Calculated properties

## amorphous Ga-Zn oxide (Ga:Zn = 5:1), Ga atom (bonded to 4 O; 2.50 Å from the defect) at interstitial H (charge -1; as a hydroxyl; nearest metals Ga at 2.5 Å, Ga at 2.5 Å, Ga at 2.5 Å, Zn at 2.6 Å and Ga at 3.2 Å)
LAK on r2SCAN geometries results
remark: such values missed their lab check; a learned potential made the glass; metals trap two of the electrons
quadrupole coupling C_Q of ⁷¹Ga: -23.4 MHz

## amorphous In-Ga oxide (In:Ga = 1:5), Ga atom (bonded to 4 O; 3.49 Å from the defect) at an O vacancy holding one H (charge +1; as H on metal; the missing O was bonded to 3 Ga; nearest metals Ga at 2.0 Å, Ga at 2.1 Å, Ga at 2.2 Å, In at 3.5 Å and In at 3.7 Å)
r2SCAN results
remark: such values missed their lab check; a learned potential made the glass
quadrupole coupling C_Q of ⁷¹Ga: 22.1 MHz
field-gradient asymmetry η: 0.57